First-principles data

Compound	Symmetry	Case	Functional	Remark	Result
gas-phase reaction MoOCl4 + Si(OH)2(OSiH3)2 → Mo(OSi(OH)(OSiH3)2)(OH)Cl4	-	second reactant: a molecular model of a geminal silanol; surface modeled: silica	ωB97M-V//ωB97X-D3(BJ)	not checked against measurements	ΔH of reaction at 298 K 36.3 kJ mol⁻¹; ΔG$_{rxn}$ (100 °C, 1 bar) 107.8 kJ mol⁻¹; ΔG$_{rxn}$ (200 °C, 1 bar) 127.7 kJ mol⁻¹; ΔG$_{rxn}$ (300 °C, 1 bar) 147.4 kJ mol⁻¹; ΔG$_{rxn}$ (400 °C, 1 bar) 167.1 kJ mol⁻¹
monoclinic HfO$_2$	P2$_1$/c	Ti in an interstitial position ($\mathrm{Ti_{i}}$), charge -1, spin 1/2, about C1 symmetry, nucleus: Hf with 7 O at 2.10 to 2.28 Å and 1 Ti at 2.58 Å, 2.58 Å from the atom with the most spin	PBEsol on HSE06 geometries	hardly checked against measurements for such a metal; the orbital term is left out, and may be large; the isotropic part lacks core polarization	isotropic hyperfine coupling constant of ¹⁷⁷Hf 67.0 MHz; ¹⁷⁷Hf anisotropic hyperfine parameter b (A∥ = a + 2b) 10.6 MHz
amorphous Al$_2$O$_3$ with 7.2 OH groups/nm²	-	C atom (in C12H31N4W; bonded to 3 H and N; 0.6 Å above the adsorbate-free surface's top heavy atom; one of 3 alike) of reacted W(NtBu)2(NMe2)2 (turned into C12H31N4W (with H from the slab, on O)), coverage 0.45 per nm²	HSE06 ΔSCF on r2SCAN+rVV10 geometries	its lab check passed, but had no case like this; one small patch, and a learned potential made the glass; the surface is metastable, as it has a lower form; other products may be lower	C 1s XPS binding energy referred to the vacuum level of the surface before adsorption and calibrated to a single measured peak 290.64 eV
cleavage of the Si–N bond of the silicon nitride cluster model Si(NHSiH$_3$)F$_2$-NHSiH$_3$ by HF in aqueous solution	-	3 further explicit waters, etchant at 1 mol/L, associative path	ωB97M-V/SMD//B3LYP-D4	this method missed its lab check	reactant-complex free energy at 25 °C, referenced to the free reactants 30.4 kJ mol⁻¹; Gibbs free energy of the first transition state (Si-F bond formation and 2 H transfers) relative to the separated reactants at 25 °C 40.1 kJ mol⁻¹; G(first intermediate, adduct) − G(separated reactants) at 25 °C 16.9 kJ mol⁻¹; ΔG(separated reactants → adduct Int2) at 25 °C -16.4 kJ mol⁻¹; Gibbs energy ΔG of the post-reactive complex relative to the reactants at infinite separation (25 °C) -44.2 kJ mol⁻¹
wurtzite GaN with Er on 4.17% of the cation sites	-	stress-free, one quasi-random Ga46Er2N48 cell	GGA-PBEsol	not checked against measurements	unit-cell edge length a 3.206 Å; unit-cell parameter c 5.207 Å
aqueous wet-etch step in which two HF together break the Ga-O bond of the Ga$_2$O$_3$ model Ga(OH)$_2$(H$_2$O)-OGa(OH)$_2$(H$_2$O)	-	3 further explicit waters, etchant at 1 mol/L, its parts already together, a path on which the metal first binds the new group	ωB97M-V/SMD//B3LYP-D4	this method missed its lab check; the change with temperature is unreliable; the metal has fewer neighbors than in many solids, so may react far more easily than its film; the metal may hold too few waters; ωB97M-V's barriers on metals are below measured ones; forms with a further bridge, which can be much lower, were left out	Δ‡G at 80 °C (greatest increase from the reactants or any preceding local minimum) 49.9 kJ mol⁻¹; log10 of the reaction rate per bond in 1/s from the Eyring equation at 80 °C with the preassociated etchant complex at 1 M 5.5
isolated neutral Co–Sn atom pair	-	lowest electronic state found, head-on collision, by centre-of-mass energy	scalar-relativistic LDA	not checked against measurements	distance of closest approach at 1 eV 1.747 Å; distance of closest approach at 3 eV 1.682 Å; distance of closest approach at 10 eV 1.536 Å; distance of closest approach at 30 eV 1.338 Å; distance of closest approach at 100 eV 1.090 Å; distance of closest approach at 300 eV 0.850 Å
low-density non-crystalline InGaZnO$_4$ (mass density 5.24 g/cm³)	-	Zn atom (bonded to 4 O; 3.31 Å from the defect) at interstitial H (charge -1; as a hydroxyl; nearest metals Ga at 2.5 Å, Ga at 2.7 Å, In at 2.7 Å, Ga at 3.3 Å and Zn at 3.3 Å)	r2SCAN meta-GGA	not checked against measurements; a learned potential made the glass; metals trap two of the electrons, and in HSE06 such forms are almost never as stable as charge +1; includes a lasting rearrangement of the glass; without the cell's charged background, about 0.2 eV higher per unit of positive charge; with the core hole its sign may differ	initial-state Zn 1s core-level binding energy shift relative to the Zn average in the defect-free film 0.20 eV; Zn 1s binding energy shift without final-state effects, relative to the same atom in the absence of the defect 0.01 eV
amorphous InGaZnO_x (In/Ga/Zn molar ratio 2/1/3)	-	Ga atom (neighbours O at 1.83, 1.84, 1.86 and 1.87 Å; nearest metal Zn at 2.84 Å), defect-free, quenched sample 2	r2SCAN ΔSCF	not checked against measurements; a learned potential made the glass	gallium 2p core-level binding energy minus its mean value in the film without defects 0.18 eV
amorphous InGaZnO_x (In/Ga/Zn molar ratio 1/1/2)	-	Ga atom (neighbours O at 1.82, 1.86 and 1.86 Å; nearest metal Zn at 2.88 Å; 1.59 Å from the defect) with the most spin in its sphere at an O vacancy (charge +1; the missing O was bonded to 1 Ga and 3 Zn; nearest metals Ga at 1.6 Å, Zn at 2.0 Å, Zn at 2.1 Å, Zn at 2.3 Å and Zn at 3.3 Å)	r2SCAN meta-GGA	not checked against measurements; a learned potential made the glass; this method's Ga and In couplings were 30 to 70% too small in two measured radicals; the isotropic part lacks core polarization; this form is never the stable one in HSE06	A$_{iso}$(⁶⁹Ga) 1183 MHz; smallest-magnitude principal value of the ⁶⁹Ga hyperfine tensor 1121 MHz; intermediate-magnitude ⁶⁹Ga A-tensor principal component 1124 MHz; ⁶⁹Ga hyperfine tensor eigenvalue of greatest magnitude 1305 MHz
zinc-blende GaP	F$\bar{4}$3m	substitutional Mg impurity at the Ga site ($\mathrm{Mg_{Ga}}$), charge -1	GGA-PBEsol	-	onsite force constant Φ$_{ii}$ of the magnesium atom along any direction 8.1 eV/Å²
clean Cu(111)	-	reaction 2 CH3SO3* → C2H6SO3* + SO3* at a full inhibitor layer of methanesulfonic acid (bound by MeSO3H → CH3SO3* + ½ H2; 5.4 per nm²), 1.48 nm² cell	transition-state theory on r2SCAN+rVV10	this method missed its lab check on layers' densities and losses; faster ways of decomposing weren't searched; other bonds change too; the product can fall back, so it assumes a further step that takes 1 s; the products may lie far above their lowest places; with estimated vibrations	base-10 logarithm of the per-site net rate in s⁻¹ at 150 °C, assuming no competing reactions -14.9; base-10 logarithm of the per-site net rate in s⁻¹ at 250 °C, assuming no competing reactions -12.0; base-10 logarithm of the per-site net rate in s⁻¹ at 350 °C, assuming no competing reactions -10.1; base-10 logarithm of the per-site net rate in s⁻¹ at 450 °C, assuming no competing reactions -8.7